Calculated properties

KLiH2S2 in P-4m2, at 16 GPa by r2SCAN => hole effective mass (harmonic mean over directions) 0.888 mₑ